Simulation summary

N_O defect near the interface between amorphous Al$_{2}$O$_{3}$ and the amorphous In$_{3}$GaZn$_{2}$O$_{8}$ beneath it, z = 0.2 Å into a-Al$_{2}$O$_{3}$ (z = 0 at interface 1), bonding neighbors: 3 Al by HISS (remark: one site in one model; a metastable level in HSE06; the same calculation in HSE06 missed its lab check) → thermodynamic transition level ε(+1/0) relative to the valence band maximum of amorphous In$_{3}$GaZn$_{2}$O$_{8}$ 1.93 eV, thermodynamic transition level ε(0/-1) relative to the valence band maximum of amorphous In$_{3}$GaZn$_{2}$O$_{8}$ 2.09 eV
near-interface N_O plus H in an a-HfO$_{2}$/a-In$_{3}$GaZn$_{2}$O$_{8}$ stack, 0.5 Å into the a-In$_{3}$GaZn$_{2}$O$_{8}$ from interface 1 by HSE06 (remark: one site in one model; a metastable level; the passivant doesn't stay bonded at the defect; includes a wider rearrangement of the stack; this method missed its lab check) → thermodynamic transition level ε(+3/+2) relative to the valence band maximum of amorphous In$_{3}$GaZn$_{2}$O$_{8}$ 1.25 eV, thermodynamic transition level ε(+2/+1) relative to the valence band maximum of amorphous In$_{3}$GaZn$_{2}$O$_{8}$ 1.23 eV